First-principles data

We ran DFT-r2SCAN on a Ga atom (neighbours O at 1.82, 1.83, 1.86 and 1.89 Å; nearest metal Ga at 2.90 Å; 4.24 Å from the defect) at an O vacancy holding one H (charge 0; as H on metal; the missing O was bonded to 2 Ga and 1 Zn; nearest metals Ga at 1.7 Å, Ga at 1.8 Å, Zn at 2.4 Å, Ga at 2.9 Å and Ga at 3.1 Å) in gallium zinc oxide (amorphous, 5 Ga per 1 Zn) (remark: not checked against measurements; a learned potential made the glass; this method's Ga and In couplings were 30 to 70% too small in two measured radicals; the isotropic part lacks core polarization; this form is never the stable one in HSE06) and found that its isotropic hyperfine parameter for ⁶⁹Ga is 23.7 MHz, its smallest-magnitude ⁶⁹Ga A-tensor principal value is 21.6 MHz, its intermediate-magnitude principal value of the ⁶⁹Ga hyperfine tensor is 22.3 MHz and its largest-magnitude principal component of the gallium-69 hyperfine interaction is 27.2 MHz.
We ran HSE06 on r2SCAN geometries on a Ga atom (neighbours O at 1.81, 1.84, 1.89 and 1.91 Å; nearest metal Ga at 3.01 Å; 6.8 Å from the defect) at an O vacancy holding one H (charge 0; as H on metal; the missing O was bonded to 1 In and 2 Ga; nearest metals Ga at 1.6 Å, In at 2.1 Å, Ga at 2.4 Å, In at 3.5 Å and Zn at 3.5 Å) in amorphous InGaZnO4 of low density (5.53 g/cm³) (remark: not checked against measurements; a learned potential made the glass; this method's Ga and In couplings were 30 to 70% too small in two measured radicals; the isotropic part lacks core polarization; this form is never the stable one in HSE06) and found that its isotropic hyperfine parameter for ⁶⁹Ga is 34.7 MHz, its smallest-magnitude ⁶⁹Ga A-tensor principal value is 31.6 MHz, its intermediate-magnitude principal value of the ⁶⁹Ga hyperfine tensor is 32.2 MHz and its largest-magnitude principal component of the gallium-69 hyperfine interaction is 40.2 MHz.
When a Ga atom (neighbours O at 1.79, 1.81 and 1.83 Å; nearest metal Zn at 3.04 Å; 1.88 Å from the defect) at an O vacancy (charge +1; the missing O was bonded to 1 Ga and 2 Zn; nearest metals Zn at 1.7 Å, Ga at 1.9 Å, Zn at 2.5 Å, Zn at 3.4 Å and Zn at 3.4 Å) in amorphous Ga-Zn oxide (Ga:Zn = 1:2) is calculated with HSE06 on r2SCAN geometries (remark: not checked against measurements; a learned potential made the glass; this method's Ga and In couplings were 30 to 70% too small in two measured radicals; the isotropic part lacks core polarization; this form is never the stable one in HSE06), the isotropic hyperfine parameter for ⁶⁹Ga is 557 MHz, the smallest-magnitude ⁶⁹Ga A-tensor principal value is 505 MHz, the intermediate-magnitude principal value of the ⁶⁹Ga hyperfine tensor is 507 MHz and the largest-magnitude principal component of the gallium-69 hyperfine interaction is 659 MHz.
We ran LAK on r2SCAN geometries on a Ga atom (neighbours O at 1.83, 1.84, 1.87 and 1.90 Å; H at 1.92 Å; nearest metal Ga at 3.06 Å; 1.92 Å from the defect) at interstitial H (charge 0; as H on metal; nearest metals Ga at 1.9 Å, Ga at 2.5 Å, In at 2.7 Å, Ga at 2.7 Å and In at 2.7 Å) in indium gallium oxide (amorphous, 1 In per 1 Ga) (remark: a learned potential made the glass; the isotropic part lacks core polarization; this form is never the stable one in HSE06) and found that its isotropic hyperfine parameter for ⁶⁹Ga is -194 MHz, its smallest-magnitude ⁶⁹Ga A-tensor principal value is -178 MHz, its intermediate-magnitude principal value of the ⁶⁹Ga hyperfine tensor is -200 MHz and its largest-magnitude principal component of the gallium-69 hyperfine interaction is -204 MHz.
We ran LAK on r2SCAN geometries on a Ga atom (neighbours O at 1.86, 1.87, 1.91 and 2.11 Å; nearest metal Ga at 2.65 Å; 4.86 Å from the defect) at an O vacancy holding one H (charge 0; as H on metal; the missing O was bonded to 2 Ga and 2 Zn; nearest metals Zn at 1.7 Å, Ga at 2.1 Å, Zn at 2.4 Å, Ga at 2.5 Å and Ga at 3.5 Å) in gallium zinc oxide (amorphous, 2 Ga per 1 Zn) (remark: not checked against measurements; a learned potential made the glass; the isotropic part lacks core polarization; this form is never the stable one in HSE06) and found that its isotropic hyperfine parameter for ⁶⁹Ga is 826 MHz, its smallest-magnitude ⁶⁹Ga A-tensor principal value is 793 MHz, its intermediate-magnitude principal value of the ⁶⁹Ga hyperfine tensor is 802 MHz and its largest-magnitude principal component of the gallium-69 hyperfine interaction is 884 MHz.
When a Ga atom (neighbours O at 1.87, 1.88, 1.95 and 2.01 Å; H at 2.12 Å; nearest metal Ga at 2.63 Å; 1.9 Å from the defect) at an O vacancy holding one H (charge 0; as H on metal; the missing O was bonded to 3 Ga; nearest metals Ga at 1.7 Å, Ga at 1.9 Å, Ga at 2.1 Å, Ga at 2.8 Å and Ga at 3.1 Å) in Ga$_{2}$O$_{3}$ (amorphous) is calculated with HSE06 on r2SCAN geometries (remark: not checked against measurements; a learned potential made the glass; this method's Ga and In couplings were 30 to 70% too small in two measured radicals; the isotropic part lacks core polarization; this form is never the stable one in HSE06), the isotropic hyperfine parameter for ⁶⁹Ga is 1230 MHz, the smallest-magnitude ⁶⁹Ga A-tensor principal value is 1193 MHz, the intermediate-magnitude principal value of the ⁶⁹Ga hyperfine tensor is 1197 MHz and the largest-magnitude principal component of the gallium-69 hyperfine interaction is 1301 MHz.
We ran LAK on r2SCAN geometries on a Ga atom (neighbours O at 1.85, 1.86, 1.87 and 1.88 Å; nearest metal Ga at 2.73 Å; 3.91 Å from the defect) at an O vacancy (charge +1; the missing O was bonded to 1 In and 2 Ga; nearest metals Ga at 1.5 Å, Ga at 2.5 Å, In at 2.6 Å, In at 3.4 Å and Ga at 3.6 Å) in indium gallium oxide (amorphous, 1 In per 5 Ga) (remark: not checked against measurements; a learned potential made the glass; the isotropic part lacks core polarization; this form is never the stable one in HSE06) and found that its isotropic hyperfine parameter for ⁶⁹Ga is 98.0 MHz, its smallest-magnitude ⁶⁹Ga A-tensor principal value is 94.0 MHz, its intermediate-magnitude principal value of the ⁶⁹Ga hyperfine tensor is 95.0 MHz and its largest-magnitude principal component of the gallium-69 hyperfine interaction is 104 MHz.
We ran LAK on r2SCAN geometries on a Ga atom (neighbours O at 1.80, 1.84 and 1.84 Å; nearest metal Ga at 3.01 Å; 1.86 Å from the defect) with the most spin in its sphere at an O vacancy (charge +1; the missing O was bonded to 1 In and 2 Ga; nearest metals Ga at 1.8 Å, Ga at 1.9 Å, In at 2.7 Å, Zn at 3.4 Å and In at 3.5 Å) in amorphous InGaZnO_x (In/Ga/Zn molar ratio 1/3/2) (remark: not checked against measurements; a learned potential made the glass; the isotropic part lacks core polarization; this form is never the stable one in HSE06) and found that its isotropic hyperfine parameter for ⁶⁹Ga is 823 MHz, its smallest-magnitude ⁶⁹Ga A-tensor principal value is 767 MHz, its intermediate-magnitude principal value of the ⁶⁹Ga hyperfine tensor is 769 MHz and its largest-magnitude principal component of the gallium-69 hyperfine interaction is 933 MHz.
We ran LAK on r2SCAN geometries on a Ga atom (neighbours O at 1.83, 1.85 and 1.89 Å; H at 1.60 Å; nearest metal Ga at 3.17 Å; 1.6 Å from the defect) at an O vacancy holding one H (charge 0; as H on metal; the missing O was bonded to 1 In, 2 Ga and 1 Zn; nearest metals Ga at 1.7 Å, In at 1.8 Å, Ga at 2.1 Å, Zn at 2.6 Å and Zn at 3.6 Å) in amorphous In-Ga-Zn oxide (In:Ga:Zn = 1:2:1) (remark: not checked against measurements; a learned potential made the glass; the isotropic part lacks core polarization; this form is never the stable one in HSE06) and found that its isotropic hyperfine parameter for ⁶⁹Ga is 479 MHz, its smallest-magnitude ⁶⁹Ga A-tensor principal value is 454 MHz, its intermediate-magnitude principal value of the ⁶⁹Ga hyperfine tensor is 455 MHz and its largest-magnitude principal component of the gallium-69 hyperfine interaction is 529 MHz.
When a Ga atom (neighbours O at 1.80, 1.86, 1.89, 1.90 and 2.17 Å; nearest metal Zn at 2.84 Å; 2.58 Å from the defect) at interstitial H (charge 0; as H on metal; nearest metals Zn at 1.8 Å, Ga at 2.6 Å, Ga at 2.7 Å, Ga at 2.9 Å and Zn at 3.1 Å) in amorphous InGaZnO_x (In/Ga/Zn molar ratio 2/3/1) is calculated with LAK on r2SCAN geometries (remark: a learned potential made the glass; the isotropic part lacks core polarization; this form is never the stable one in HSE06), the isotropic hyperfine parameter for ⁶⁹Ga is -30.7 MHz, the smallest-magnitude ⁶⁹Ga A-tensor principal value is -29.7 MHz, the intermediate-magnitude principal value of the ⁶⁹Ga hyperfine tensor is -31.2 MHz and the largest-magnitude principal component of the gallium-69 hyperfine interaction is -31.4 MHz.
We ran DFT-r2SCAN on a Ga atom (neighbours O at 1.82, 1.84 and 1.85 Å; nearest metal Zn at 3.04 Å; 1.84 Å from the defect) with the most spin in its sphere at an O vacancy (charge +1; the missing O was bonded to 3 Ga; nearest metals Ga at 1.8 Å, Ga at 2.0 Å, Ga at 2.2 Å, Zn at 2.9 Å and Ga at 2.9 Å) in amorphous InGaZnO_x (In/Ga/Zn molar ratio 1/4/1) (remark: not checked against measurements; a learned potential made the glass; it may ionize in a larger cell; this method's Ga and In couplings were 30 to 70% too small in two measured radicals; the isotropic part lacks core polarization; this form is never the stable one in HSE06) and found that its isotropic hyperfine parameter for ⁶⁹Ga is 1966 MHz, its smallest-magnitude ⁶⁹Ga A-tensor principal value is 1906 MHz, its intermediate-magnitude principal value of the ⁶⁹Ga hyperfine tensor is 1907 MHz and its largest-magnitude principal component of the gallium-69 hyperfine interaction is 2084 MHz.
We ran LAK on r2SCAN geometries on a Ga atom (neighbours O at 1.83, 1.90, 2.01, 2.03 and 2.07 Å; nearest metal Ga at 2.98 Å; 2.09 Å from the defect) at an O vacancy (charge +1; the missing O was bonded to 1 In and 3 Ga; nearest metals Ga at 2.1 Å, In at 2.1 Å, Ga at 2.2 Å, Ga at 2.4 Å and Ga at 3.2 Å) in indium gallium oxide (amorphous, 1 In per 2 Ga) (remark: not checked against measurements; a learned potential made the glass; it may ionize in a larger cell; the isotropic part lacks core polarization; this form is never the stable one in HSE06) and found that its isotropic hyperfine parameter for ⁶⁹Ga is 128 MHz, its smallest-magnitude ⁶⁹Ga A-tensor principal value is 123 MHz, its intermediate-magnitude principal value of the ⁶⁹Ga hyperfine tensor is 123 MHz and its largest-magnitude principal component of the gallium-69 hyperfine interaction is 138 MHz.
We ran LAK on r2SCAN geometries on a Ga atom (neighbours O at 1.80, 1.85 and 1.87 Å; nearest metal Zn at 2.78 Å; 1.67 Å from the defect) with the most spin in its sphere at an O vacancy (charge +1; the missing O was bonded to 2 In and 1 Ga; nearest metals Ga at 1.7 Å, In at 2.2 Å, In at 2.4 Å, Ga at 3.2 Å and Zn at 3.4 Å) in amorphous In-Ga-Zn oxide (In:Ga:Zn = 3:1:2) (remark: not checked against measurements; a learned potential made the glass; it may ionize in a larger cell; the isotropic part lacks core polarization; this form is never the stable one in HSE06) and found that its isotropic hyperfine parameter for ⁶⁹Ga is 1267 MHz, its smallest-magnitude ⁶⁹Ga A-tensor principal value is 1202 MHz, its intermediate-magnitude principal value of the ⁶⁹Ga hyperfine tensor is 1205 MHz and its largest-magnitude principal component of the gallium-69 hyperfine interaction is 1393 MHz.
When a Ga atom (neighbours O at 1.80, 1.85, 1.91 and 1.93 Å; nearest metal In at 3.02 Å; 1.91 Å from the defect) at an O vacancy (charge +1; the missing O was bonded to 1 In, 1 Ga and 2 Zn; nearest metals Ga at 1.9 Å, In at 2.0 Å, Zn at 2.0 Å, Zn at 2.8 Å and Zn at 2.9 Å) in amorphous InGaZnO_x (In/Ga/Zn molar ratio 5/1/6) is calculated with DFT-r2SCAN (remark: not checked against measurements; a learned potential made the glass; it may ionize in a larger cell; this method's Ga and In couplings were 30 to 70% too small in two measured radicals; the isotropic part lacks core polarization; this form is never the stable one in HSE06), the isotropic hyperfine parameter for ⁶⁹Ga is 138 MHz, the smallest-magnitude ⁶⁹Ga A-tensor principal value is 123 MHz, the intermediate-magnitude principal value of the ⁶⁹Ga hyperfine tensor is 125 MHz and the largest-magnitude principal component of the gallium-69 hyperfine interaction is 166 MHz.
We ran LAK on r2SCAN geometries on a Ga atom (neighbours O at 1.84, 1.85, 1.90 and 2.00 Å; nearest metal In at 3.03 Å; 1.97 Å from the defect) at an O vacancy (charge +1; the missing O was bonded to 1 In and 2 Ga; nearest metals Ga at 2.0 Å, In at 2.1 Å, Ga at 2.6 Å, Ga at 2.9 Å and In at 3.6 Å) in indium gallium oxide (amorphous, 2 In per 1 Ga) (remark: not checked against measurements; a learned potential made the glass; the structure isn't a minimum in HSE06; it may ionize in a larger cell; the isotropic part lacks core polarization; this form is never the stable one in HSE06) and found that its isotropic hyperfine parameter for ⁶⁹Ga is 555 MHz, its smallest-magnitude ⁶⁹Ga A-tensor principal value is 532 MHz, its intermediate-magnitude principal value of the ⁶⁹Ga hyperfine tensor is 536 MHz and its largest-magnitude principal component of the gallium-69 hyperfine interaction is 598 MHz.
We ran DFT-r2SCAN on a Ga atom (neighbours O at 1.81, 1.85, 1.91 and 1.94 Å; nearest metal Ga at 2.87 Å; 3.19 Å from the defect) at interstitial H (charge 0; as H on metal; nearest metals Zn at 1.8 Å, Zn at 1.9 Å, Ga at 2.5 Å, Ga at 3.2 Å and Zn at 3.5 Å) in gallium zinc oxide (amorphous, 1 Ga per 1 Zn) (remark: a learned potential made the glass; the structure isn't a minimum in HSE06; this method's Ga and In couplings were 30 to 70% too small in two measured radicals; the isotropic part lacks core polarization; this form is never the stable one in HSE06) and found that its isotropic hyperfine parameter for ⁶⁹Ga is -24.4 MHz, its smallest-magnitude ⁶⁹Ga A-tensor principal value is -23.2 MHz, its intermediate-magnitude principal value of the ⁶⁹Ga hyperfine tensor is -24.8 MHz and its largest-magnitude principal component of the gallium-69 hyperfine interaction is -25.1 MHz.